First-principles data

crystal, space group, case, functional, remark, result, measured
TiTa₂Si₂, P4/mbm, -, DFT-PBEsol, -, bulk modulus 205 GPa, -
Ga₂AlNP₂, Imm2, (001) plane strained biaxially by -1%, DFT (LDA), -, calculated smallest direct gap 0.258 eV, -
CdHgZn₂Se₄, P-42m, +3% shear deformation between [110] and [001], Stillinger-Weber (force field), without LO-TO splitting, top optical phonon 312 cm⁻¹, -
Ba2PdCuAl6, R-3m, -, DFT (LDA), -, density of states within about 0.2 eV of the Fermi level 0.300 states/eV per atom, -
MgZr₂C, R3m, -, MACE-MPA-0 (machine-learned potential), -, elastic constant C44 23.34 GPa; Poisson's ratio (Hill average) 0.310, -
V6AlZn, Pm-3, -, DFT-PBEsol, -, lowest optical phonon at the zone centre (negative if imaginary) 37.35 cm⁻¹, -
InGa₅P₆, P31m, -, DFT-r2SCAN, -, lowest optical phonon at the zone centre (negative if imaginary) 74.74 cm⁻¹; mean lattice thermal conductivity at 300 K 57.71 W/(m K); lattice thermal conductivity across the c axis at 300 K 57.94 W/(m K); lattice thermal conductivity along the c axis at 300 K 57.26 W/(m K); mean lattice thermal conductivity at 300 K with a single isotope of each element 60.22 W/(m K), -
MoB2, Pmmn, -, BEEF-vdW, -, energy of formation -0.34 eV per atom, "MoB2 (hexagonal, P6/mmm): formation enthalpy = -96.2 kJ/mol (298 K)"